Calculations on In2Ga3AlAs6 [P1] with DFT-PBEsol (remark: doubtful: it relaxed to a cell whose proportions differ from the given one's by over 8%) yield a hole mass (harmonic mean over directions) of 0.054 m_e.

Calculations on Cd2HgZnS4 [P3m1] (+0.8% biaxial strain in the (0001) plane) with DFT-PBE yield a hole mass (harmonic mean over directions) of 0.271 m_e, an energy relative to the unstrained cell of 0.776 meV/atom and a mean in-plane stress, positive in tension of 0.723 GPa.

With DFT (LDA), we obtain for SnHfSiO6 [P2] (remark: doubtful) a hole mass (harmonic mean over directions) of 2.804 m_e.

With DFT-PBE, we obtain for ZrSi2O6 [C222] (with the lattice vectors of GeSi2O6) a hole mass (harmonic mean over directions) of 2.422 m_e.

With DFT-PBEsol, we obtain for disodium carbonate (Na2CO3) [C2/m] (remark: doubtful) a hole mass (harmonic mean over directions) of 2.952 m_e.

Calculations on a two-dimensional structure of WMo2S6 (+1.2% in-plane biaxial strain) with DFT-PBE yield a hole mass (harmonic mean over directions) of 3.069 m_e, an energy relative to the unstrained cell of 3.953 meV/atom and a mean in-plane stress, positive in tension of 1.914 N/m.

Calculations on Cd3HgZn2S6 [Cm] with SCAN yield a hole mass (harmonic mean over directions) of 0.380 m_e.

Calculations on vacancy-ordered double perovskite cesium hexachlorotellurate(IV) (under biaxial strain of -1% in the (001) plane) with DFT-r2SCAN (remark: doubtful) yield a hole mass (harmonic mean over directions) of 2.119 m_e.

With DFT (LDA), we obtain for cubic lead(II) titanate [Pm-3m] a hole mass (harmonic mean over directions) of 0.438 m_e.

Calculations on MgCd3S2Se2 [Amm2] (under biaxial strain of +1.2% in the (010) plane) with DFT-PBEsol yield a hole mass (harmonic mean over directions) of 0.289 m_e, an energy relative to the unstrained cell of 1.738 meV/atom and a mean in-plane stress, positive in tension of 1.002 GPa.

With DFT-PBEsol, we obtain for Rb2Se3 [Cmc21] (-1.5% uniaxial strain along [010]) a hole mass (harmonic mean over directions) of 1.321 m_e, an energy relative to the unstrained cell of 0.523 meV/atom and a uniaxial stress, positive in tension of -0.330 GPa.

Calculations on cubic rubidium triiodoplumbate with MS2 yield a hole mass (harmonic mean over directions) of 0.116 m_e.

Calculations on lead zirconate titanate 50/50 (Pb2ZrTiO6) [Pmm2] (space group Pmm2 prior to optimization) with PBEsol+U (remark: doubtful) yield a hole mass (harmonic mean over directions) of 0.524 m_e.

With DFT-r2SCAN, we obtain for RbH2PO3Te [Cm] (with the lattice vectors of KH2PO3Te) (remark: doubtful) a hole mass (harmonic mean over directions) of 1.433 m_e.

Calculations on MoSeTe [P-6m2] with r2SCAN+D3(BJ) yield a hole mass (harmonic mean over directions) of 0.981 m_e.

Calculations on Cd2SSe [Cm] with DFT-PBE yield a hole mass (harmonic mean over directions) of 0.277 m_e.

With DFT-r2SCAN, we obtain for Sn2Ge2SSe3 [Pm] a hole mass (harmonic mean over directions) of 0.571 m_e.

With DFT-PBEsol, we obtain for Ti2Si3C5 [P3m1] (remark: doubtful) a hole mass (harmonic mean over directions) of 0.897 m_e.

Calculations on Sc2InAlO6 [P-6m2] (pressure: 16 GPa) with DFT (LDA) (remark: doubtful) yield a hole mass (harmonic mean over directions) of 1.112 m_e.

Calculations on GeSiN2O [P21] (under biaxial strain of +1.5% in the (100) plane) with revPBE+D3(BJ)-ATM yield a hole mass (harmonic mean over directions) of 2.014 m_e, an energy relative to the unstrained cell of 3.706 meV/atom and a mean in-plane stress, positive in tension of 3.106 GPa.

With DFT-PBEsol, we obtain for In2Al3N5 [R3m] (under biaxial strain of +2% in the (0001) plane) a hole mass (harmonic mean over directions) of 0.502 m_e, an energy relative to the unstrained cell of 10.44 meV/atom and a mean in-plane stress, positive in tension of 6.666 GPa.

With DFT-PBEsol, we obtain for Zn2SSe [P-4m2] a hole mass (harmonic mean over directions) of 0.293 m_e.

With DFT-PBE, we obtain for B12PbSn [P4/mmm] (pressure: 12 GPa) (remark: doubtful) a hole mass (harmonic mean over directions) of 0.396 m_e.

Calculations on KBiTi2O6 [Fm-3m] with DFT (LDA) (remark: doubtful) yield a hole mass (harmonic mean over directions) of 1.303 m_e.

With GLLB-SC, we obtain for ZrPN3 [Amm2] (remark: doubtful) a hole mass (harmonic mean over directions) of 0.925 m_e.

Calculations on Mg4TiSiO8 [F-43m] with SCAN yield a hole mass (harmonic mean over directions) of 2.195 m_e.

With DFT-PBE, we obtain for MgZnSi2O6 [C2/c] (remark: doubtful) a hole mass (harmonic mean over directions) of 5.834 m_e.

With DFT-PBE, we obtain for Ge5SiN8 [R-3m] (-3% biaxial strain in the (0001) plane) (remark: doubtful) a hole mass (harmonic mean over directions) of 0.787 m_e and an energy relative to the unstrained cell of 36.77 meV/atom.

Calculations on InAlN2 [Pna21] (+2% uniaxial strain along [010]) with DFT-PBE yield a hole mass (harmonic mean over directions) of 0.468 m_e, an energy relative to the unstrained cell of 3.308 meV/atom and a uniaxial stress, positive in tension of 4.130 GPa.

Calculations on BaCaTi2O6 [P4/mmm] (with the lattice vectors of BaSrTi2O6) with DFT-r2SCAN (remark: doubtful) yield a hole mass (harmonic mean over directions) of 1.241 m_e.

Calculations on Al2H3P3O9 [P63/m] with DFT-PBE (remark: doubtful) yield a hole mass (harmonic mean over directions) of 6.361 m_e.

With DFT-PBEsol, we obtain for a two-dimensional structure of BiScSTe2 (+1% in-plane biaxial strain) a hole mass (harmonic mean over directions) of 0.362 m_e, an energy relative to the unstrained cell of 0.931 meV/atom and a mean in-plane stress, positive in tension of 0.813 N/m.